Computed values

| formula | symmetry | system | theory | remark | result | experiment |
|---|---|---|---|---|---|---|
| tetragonal BrCl$_5$GeRb$_2$ | I4mm | - | B3PW91 | - | calculated electronic band gap 3.5 eV | - |
| monoclinic InO$_8$Sc$_3$Sr$_2$ | Cm | biaxially strained by +2.25% in the (100) plane | PBEsol | - | volume per atom 13 Å³/atom | - |
| orthorhombic C$_3$Si$_2$Ti | Pmm2 | - | HLE17 | doubtful | orientationally averaged effective hole mass (harmonic average) 1.871 mₑ | - |
| trigonal AgAlSe$_2$ | P3m1 | - | WC | - | calculated minimum direct energy gap 0.920 eV | AgAlSe2 (chalcopyrite, I-42d): band gap 2.55 eV |